Computed values

| Formula | Functional | Remark | RA [fΩ m²] | R̄ [%] | Area-normalized Landauer conductance [×10¹⁵ S/m²] |
|---|---|---|---|---|---|
| the Σ33 (441)[1-10] symmetric tilt grain boundary in fcc Rh | PBEsol + Landauer transport | the same calculation in r2SCAN missed its lab check; a lower structure may exist; may depend on the cell's size | 0.407 | 48.2 | 1.186 |